WSTe (space group P63mc, No. 186), P3m1 ordered phase, 40% dissimilar pairs
functional: PBE+D3(BJ)
relative energy vs. the P-3m1 ordering with 10% heteroatomic pairs: -19.79 meV per atom